Ag3Al5 in Fmm2 was studied in r2SCAN, where its dimensionless electron–phonon coupling λel-ph equals 0.364 and its conduction-electron mean free path at 300 K equals 14.13 nm.
TaHfWMo in F-43m (with the lattice vectors of TaNbWMo) was studied in PBEsol, where its dimensionless electron–phonon coupling λel-ph equals 0.612 and its conduction-electron mean free path at 300 K equals 5.994 nm.
Within PBEsol, Y2Cu2Zn in Immm (with the lattice vectors of Y2Pt2Zn) is found to have a dimensionless electron–phonon coupling λel-ph of 0.668 and a conduction-electron mean free path at 300 K of 3.242 nm.
Within PBEsol, HfAuZn2 in F-43m (with the lattice vectors of HfPdZn2) is found to have a dimensionless electron–phonon coupling λel-ph of 0.571 and a conduction-electron mean free path at 300 K of 5.082 nm.